{"formula": "RbErZnSe3", "sg": "Cmcm", "xc": "r2SCAN", "remark": "4f moments left out", "net moment [μB per atom]": 0.00}
{"formula": "Ta4GaSi", "sg": "I422", "xc": "r2SCAN", "volume [Å³ per atom]": 16.4}
{"formula": "tetragonal FeVSbO₆", "sg": "P4₂nm", "xc": "r2SCAN+U", "density [g/cm³]": 5.63, "energy above competing phases [meV/atom]": -3}
{"formula": "rhombohedral YOF", "xc": "Boltzmann equation in the hybrid HSE06", "share of the lattice thermal conductivity that is tunnelling between modes at 300 K by the Boltzmann equation in HSE06 [%]": 6.00, "ratio of the best direction's lattice thermal conductivity to the worst's at 300 K by the Boltzmann equation in HSE06": 1.53, "lattice thermal conductivity in its worst direction at 300 K by the Boltzmann equation in HSE06 [W/(m K)]": 4.61, "mean width of the phonons, as a share of their frequency, at 300 K by the Boltzmann equation in HSE06 [%]": 3.10, "mean lattice thermal conductivity in HSE06 at 300 K [W/(m K)]": 6.23}
{"formula": "orthorhombic CaSiO₃", "sg": "Pbca", "xc": "HSE06", "calculated least direct gap [eV]": 6.56}
{"formula": "hexagonal ZrO", "sg": "P6̄2m", "xc": "r2SCAN", "net moment [μB per atom]": 0.00}
{"formula": "orthorhombic Sr₂ZnS₃ (strontium zinc sulfide)", "sg": "Pnma", "xc": "HSE06", "calculated least direct gap [eV]": 3.34}
{"formula": "tetragonal PbLa₂S₄ (lead lanthanum sulfide)", "sg": "I4̄2d", "xc": "r2SCAN", "bulk modulus [GPa]": 68}